Simulation summary

Task: estimate the HSE06 hybrid DFT result for SbAsTe3 (Pm, monoclinic) (Pm-ordered, unlike-pair fraction 67%) (remark: doubtful: it includes the strain energy of another functional's geometry).
Answer: energy relative to the P21/m order -1.478 meV/atom